Computed values

| compound | functional | remark | log10 k_HPL at 100 °C (k in cm³/molecule/s) | log10 k_HPL at 200 °C (k in cm³/molecule/s) | log10 k_HPL at 300 °C (k in cm³/molecule/s) | log10 k_HPL at 400 °C (k in cm³/molecule/s) |
|---|---|---|---|---|---|---|
| the gas-phase ligand exchange MoO2Cl2 + GeH4 → MoH(O)2Cl + GeH3Cl | transition-state theory with Eckart tunneling on CCSD(T)//ωB97X-D3(BJ) | not checked against measurements; its basis overbinds saddles with such heavy atoms, so the barrier is probably too low | -30.5 | -26.8 | -24.4 | -22.7 |
| MoO2F2 + H2O2 → MoO2(OOH)F + HF (gas-phase protonolysis) | transition-state theory with Eckart tunneling on PW6B95-D3(BJ)//ωB97X-D3(BJ) | the same calculation in ωB97M-V missed its lab check on rates | -19.1 | -18.2 | -17.5 | -17.0 |